Calculated properties

At the ωB97M-V//r²SCAN+rVV10 level, the reaction C2H3O2* + H2O → AcOH + OH* at a full inhibitor layer of acetic acid (bound by AcOH + OH* → C2H3O2* + H2O; 4.1 per nm²) on a-TiO$_2$ slab with 4.1 surface OH per nm² (cell footprint 1.46 nm²) (remark: r2SCAN+rVV10 missed its lab check on layers' densities and losses; includes a rearrangement of the surface; one patch of a glass that a learned potential made) shows an activation barrier (from the adsorbed state) of 0.02 eV.
According to ωB97M-V/SMD//B3LYP-D4 with 12 explicit outer waters, the binding of H$_4$SiO$_4$ to [MoO$_2$(OH)$_2$(H$_2$O)] in water to give [MoO$_2$(H$_3$SiO$_4$)(OH)(H$_2$O)$_2$] (ligand, in any protonation state: silicate) (remark: not checked against measurements, and ωB97M-V/SMD's mean absolute error on binding constants is 1.8 log units) has a log10 of the equilibrium constant at 25 °C of 4.0 and a standard Gibbs energy of reaction at 25 °C of -22.6 kJ/mol.
According to CCSD(T)//ωB97X-D3(BJ), the dissociative (e,2e) ionization of gas-phase HfCl$_2$(NH$_3$) to NH$_3$⁺ and neutral HfCl$_2$ (remark: not checked against measurements; spin-contaminated) has a thermochemical threshold energy at 0 K of 10.90 eV.
At the CCSD(T)//ωB97X-D3(BJ) level, the gas-phase ion-pair formation e⁻ + Mg(EtCp) → Mg⁺ + EtCp⁻ + e⁻ (remark: not checked against measurements) shows a thermochemical threshold energy at 0 K of 7.80 eV.